Computed values

| formula | space group | case | method | remark | highest-frequency Γ mode without LO–TO splitting [cm⁻¹] |
|---|---|---|---|---|---|
| IrRhAl2 | P4/mmm | +2% biaxial strain in the (001) plane | LDA | without LO-TO splitting | 425 |
| HfSnO4 | Cm | - | r²SCAN | without LO-TO splitting | 872 |